Calculated properties

- orthorhombic ZrIrAs (Pnma, no. 62), He in an interstitial position (He_i): DFT (r2SCAN) single-atom helium binding energy in the host -3.43 eV, relaxation volume of one He interstitial 6.8 Å3, change in total cell magnetisation on addition of one helium atom 0.00 μ_B